Calculated properties

Crystal; Case; Functional; Remark; CTL (0/-1) relative to the o-HfO2 VBM [eV]
interstitial hydrogen close to the interface of o-HfO2(100) with amorphous SiO2; site in a-SiO2 at 1.5 Å from interface no. 2, bound to 1 O in the +1 state and to 1 Hf plus 1 Si in the -1 state; TASK; "one site in one model; a metastable level in HSE06; the H stays a proton, with its electrons on the stack's own atoms; its depth differs with its charge; the same calculation in HSE06 missed its lab check"; 1.86